amorphous HfO2 with 6.7 F per nm², surface F atom (bonded to Hf; accepting an H bond from O; 1.6 Å below the adsorbate-free surface's top heavy atom) beside intact adsorbed H2O, coverage 0.84 per nm² / r²SCAN+rVV10 (remark: one small patch, and a learned potential made the glass; the surface is metastable, as it has a lower form; a bond of the surface opens) / bond length F-Hf 1.99 Å / hydrogen-bond length from H to its acceptor (accepted from O) 1.61 Å